| Compound | Symmetry | System | Method | Result |
|---|---|---|---|---|
| tetragonal ordered Si₂.₅Ge₁.₅C | I4̄m2, no. 119 | under biaxial strain of +1% in the (001) plane | PET-OMAD-S (machine-learned potential) | energy relative to the unstrained structure 1.991 meV/atom; avg. in-plane stress (+ = tension) 1.932 GPa |
| InGaPAs | R3m | -0.5% biaxial strain in the (0001) plane | PET-OMat-S (machine-learned potential) | energy relative to the unstrained structure 0.509 meV/atom; avg. in-plane stress (+ = tension) -0.663 GPa |
| TaWN2 | P3m1 | +0.8% biaxial strain in the (0001) plane | PET-OMAD-S (machine-learned potential) | energy relative to the unstrained structure 1.739 meV/atom; avg. in-plane stress (+ = tension) 2.827 GPa |
| Fe4Co3Pt | Cmmm | -2% uniaxial strain along [010] | MACE-MPA-0 (machine-learned potential) | energy relative to the unstrained structure 1.702 meV/atom; stress along the uniaxial loading direction (positive for tension) -2.268 GPa |